TaIrNi (P63/mmc); hybrid DFT (HSE06); C33 585.4 GPa; C44 94.06 GPa; polycrystalline Poisson's ratio ν (Hill average) 0.327; polycrystalline longitudinal elastic wave velocity vl 5.115 km/s; speed of sound (shear waves, polycrystal) 2.591 km/s; θD^el 360.1 K
hexagonal Cr1 Ni1 P1 (P-62m); PBEsol+DMFT; maximum long-time d-shell magnetic moment in the paramagnetic phase 2.342 μB; maximum short-time (τ = 0) d-shell moment 2.942 μB